* excess argon atom in a-Ta4N5, in one cell, at the highest saddle of the easiest endless path, with nearby atoms Ta 2.48, Ta 2.49, N 2.59, Ta 2.62, N 2.65, N 2.71 Å away, without zero-point energy: PBEsol on rescaled r²SCAN geometries (remark: not checked against measurements; for H in metallic glasses such barriers are mostly above the measured ones; a learned potential made the glass) activation energy of permeation per atom, from Ar gas 7.18 eV, activation energy for diffusion 4.10 eV
* HfO2 (monoclinic, P21/c) with an overall La cation-site occupancy of 12.5%, a compensating O-site vacancy fraction of 3.12% and dopants filling in sequence consecutive cation planes parallel to the polar phase's ac plane, Hf28La4O62 supercell, zero stress: r²SCAN (remark: not checked against measurements) energy above the polar orthorhombic phase (Pca2_1) -29.9 meV per formula unit
* N on O's site near the interface of SiO2 on Si(001), within a-SiO2, 1.3 Å beyond interface 2, first shell of 2 Si: HSE06 (remark: one site in one model) total spin moment in charge state +1 0.00 μB, shortest bond distance from the N atom, to a neighbouring Si, charge state +1 1.669 Å, intrinsic atomic orbital charge, N atom, q = +1 -1.03 e
* amorphous InGaZnO4 with 6.9 OH/nm², gain peak (mostly the O-H stretch of hydrogen-bonded OH bonded to two Zn) in the infrared difference spectrum (after less before, reacting groups only, field normal to the surface, 20 cm-1 line width) of the step O-SiH2(NEt2)* + H2O → O-SiH2(OH)* + HNEt2 (earlier: SiH2(NEt2)2 binds at O-H and loses NEt2 as HNEt2), 1.2 nm² supercell: r²SCAN+rVV10 (remark: such values missed their lab check in r2SCAN+rVV10; one small patch, and a learned potential made the glass; the product may have lower forms) harmonic frequency 3653 cm^-1
* VSi2 in P6222, randomly placed interstitial O atoms, 5.8 per 100 lattice sites, begun with parallel moments, atoms at rest, averaged over directions, two spin channels in parallel: LDA + Kubo-Greenwood on PBEsol geometries (remark: not checked against measurements; spin mixing could raise it; the host has few or slow carriers, so it may be off severalfold; the interstitials may not be on their most stable site; another site could change it twofold or more; not fully relaxed) residual electrical resistivity 197 μΩ-cm, residual electrical resistivity normalized by defect concentration 34 μΩ cm per % of sites
* ditungsten nitride in I41/amd, Sc substitutional on W: r²SCAN Sc Bader charge 1.53 e, Sc site moment, m(Sc) 0 μB, Ω_rel 3.1 Å³, closest Sc-N contact 2.16 Å
* the transition state of the gas-phase ligand exchange SiH2I2 + SiCl4 → SiHClI2 + SiHCl3, singlet path: ωB97X-D3(BJ) r(Si–H) for the bond being formed 1.61 Å, Mayer bond order of the forming Si-H bond 0.53
* monoclinic hafnia, Ba–Ti defect pair (Ba_Hf–Ti_Hf), charge -2, atom: Ti with 6 O at 1.76 to 2.16 Å, part of the defect: r²SCAN ground-state q_Bader(Ti) 2.29 e
* fluorinated α-Al2O3(0001), θ(F) = 10.2 nm⁻², reaction Al* + F* + CH3COOH(g) → Al(CH3COO)* + HF(g) at a top Al atom (originally bonded to 3 F and 3 O), rebuilt surface geometry, in-plane cell area 1.37 nm²: HSE06-D3(BJ)//r²SCAN+rVV10 (remark: not checked against measurements; the surface has many rebuilt forms, and lower ones may exist) ΔE of ligand uptake -1.44 eV
* alpha-germanium, As–S defect pair (As_Ge–S_Ge), at the measured lattice, charge +1, atom: Ge with 1 S at 2.37 Å and 3 Ge at 2.43 to 2.47 Å, 2.4 Å from the defect: HSE06 ΔSCF on r²SCAN geometries (remark: such values missed their lab check; one k-point can split like atoms by about 0.3 eV) Ge 2p binding energy shift with respect to the pristine bulk 0.82 eV
* 3-atom Mg cluster on the bare GaN(10-10) surface, no reaction with the surface: r²SCAN+rVV10 (remark: this method missed its lab check) heaped or upright form energy, taken relative to the flat-lying form 0.62 eV
* a (111) superlattice of perovskite SrZrO3 and BaZrO3, 3 and 1 cation planes in turn, stress-free, space group P21, pseudocubic axes a ≤ b ≤ c, single domain at 0 K and fixed strain: LDA (remark: not checked against measurements; the cell is polar, so this may be a frozen ferroelectric's response) mean static relative permittivity 35.3, static dielectric constant along the stacking direction 37.6, static κ along the a axis 37.0, total (electronic + ionic) dielectric constant along b 34.5, static dielectric constant along c 34.5
* monoclinic Hf0.5Zr0.5O2 (P21/c) alloyed with Ca and W at 3.12% and 3.12% of the metal sites, respectively, zero stress, one Hf15Zr15CaWO64 special quasirandom structure (SQS): LDA (remark: not checked against measurements) pseudocubic short-axis length 5.070 Å, bpc (apc ≤ bpc ≤ cpc) 5.164 Å, largest of the three pseudocubic cell lengths 5.220 Å
* monoclinic zirconium dioxide in P21/c, Mn substitutional on Zr, charge 0, spin 3/2, about C1 symmetry, nucleus: Zr with 7 O at 2.04 to 2.26 Å, 3.12 Å from the atom with the most spin: DD-PBE0 on HSE06 geometries Voronoi spin population of the atom 0.003 electrons
* dititanium nitride in P42/mnm, Cd substitutional on Ti, Δμi ≤ 0 and vacancy E_f ≥ 0 as the only bounds on the rich limits, no limits from other compounds: r²SCAN (remark: not checked against measurements) defect formation energy of dissolved Cd, Ti-rich chemical potentials, bulk Cd reference 4.18 eV, defect formation energy of dissolved Cd, N-rich chemical potentials, bulk Cd reference 1.98 eV
* first-order saddle point on the gas-phase protolysis pathway from SiF2(CH3)2 + HF to SiF3CH3 + CH4, on the S = 0 spin surface: ωB97X-D3(BJ) r(Si–C) for the bond being broken 2.08 Å, Si-C Mayer bond order (breaking bond) 0.71, r(H–F) for the bond being broken 1.21 Å, H-F Mayer bond order (breaking bond) 0.36, r(Si–F) for the bond being formed 1.93 Å, Mayer bond order of the forming Si-F bond 0.56